DFT results

With HSE06 hybrid DFT, we obtain for InAs3O9 [Cc] a calculated direct band gap of 4.54 eV and a calculated band gap including spin-orbit coupling of 4.54 eV.
With the study of a defect in HSE06 (on r2SCAN's structures), we obtain for sodium incorporated on the calcium sublattice (NaCa) in rhombohedral CaUO4 a donor ionisation energy E_C − E_D calculated with HSE06 of 2.53 eV, an E_A − E_VBM of the defect (HSE06) of 1.27 eV and a deepest defect level from the nearest band edge (HSE06) of 1.27 eV.
With r2SCAN+rVV10, we obtain for Mg3In2Te4 [P-3m1] a ρ_calc of 4.53 g/cm3, a ΔE vs. competing phases of 130 meV per atom and an atomization energy per atom of 2.95 eV per atom.
With RPBE against the same mixture relaxed again, we obtain for Y5Cu4Sb3 [P-3m1] (compare: mixture) a ΔE_RPBE vs. competing-phase mixture of 40 meV per atom.